[BEEF-vdW, on RPBE's structures] IrCu2Zn (space group Cmcm), (110) surface: adsorption energy of O by BEEF-vdW = 0.83 eV, adsorption energy of CO by BEEF-vdW = -2.01 eV, adsorption energy of O less that of CO by BEEF-vdW = 2.84 eV
[BEEF-vdW, on RPBE's structures] Fe3Pd (space group Fm-3m), (110) surface: adsorption energy of O by BEEF-vdW = -0.84 eV, adsorption energy of N by BEEF-vdW = -0.48 eV, adsorption energy of N less that of O by BEEF-vdW = 0.35 eV
[BEEF-vdW, on RPBE's structures] Cu₂IrRh (001) surface (space group P4mm), slab: large: adsorption energy of O by BEEF-vdW = 0.90 eV, adsorption energy of CO by BEEF-vdW = -0.94 eV, adsorption energy of O less that of CO by BEEF-vdW = 1.84 eV
[BEEF-vdW, on RPBE's structures] B₆Y (111) surface (space group Pm-3m): adsorption energy of O by BEEF-vdW = -1.51 eV
[BEEF-vdW, on RPBE's structures] BaIrO₂ (110) surface (space group Cmcm): adsorption energy of O by BEEF-vdW = 1.28 eV, adsorption energy of CO by BEEF-vdW = -1.06 eV, adsorption energy of O less that of CO by BEEF-vdW = 2.33 eV
[BEEF-vdW, on RPBE's structures] GaPt₂Si (101) surface (space group Pmn2₁), slab: large: adsorption energy of O by BEEF-vdW = -0.36 eV, adsorption energy of CO by BEEF-vdW = -0.57 eV, adsorption energy of O less that of CO by BEEF-vdW = 0.21 eV
[BEEF-vdW, on RPBE's structures] Hf₃SSi₂ (001) surface (space group Pmmn), slab: large: adsorption energy of O by BEEF-vdW = -0.55 eV
[BEEF-vdW, on RPBE's structures] Ag4ZnGa3O8 (space group R-3m), (10-11) surface, slab: large (remark: relaxed again to a volume 8% larger than its try's): adsorption energy of O by BEEF-vdW = 3.08 eV, adsorption energy of OOH by BEEF-vdW = 4.19 eV, adsorption energy of O less that of OOH by BEEF-vdW = -1.10 eV
[BEEF-vdW, on RPBE's structures] α-AsMn (10-10) surface (space group P6₃/mmc), slab: large: adsorption energy of O by BEEF-vdW = 0.07 eV
[BEEF-vdW, on RPBE's structures] Pd4Ag3Hg (space group R-3m), (0001) surface: adsorption energy of O by BEEF-vdW = 1.57 eV, adsorption energy of OH by BEEF-vdW = 0.72 eV, adsorption energy of O less that of OH by BEEF-vdW = 0.85 eV
[BEEF-vdW, on RPBE's structures] Ag₁₄FPt₈ (001) surface (space group P2/m): adsorption energy of O by BEEF-vdW = 2.30 eV, adsorption energy of OOH by BEEF-vdW = 4.01 eV, adsorption energy of O less that of OOH by BEEF-vdW = -1.71 eV
[BEEF-vdW, on RPBE's structures] Pt2AlGe (space group Pmc21), (110) surface, slab: large: adsorption energy of O by BEEF-vdW = 0.17 eV, adsorption energy of CO by BEEF-vdW = -0.66 eV, adsorption energy of O less that of CO by BEEF-vdW = 0.83 eV
[BEEF-vdW, on RPBE's structures] Sc2GeTe (space group R-3m), (10-14) surface, slab: large: adsorption energy of O by BEEF-vdW = -1.09 eV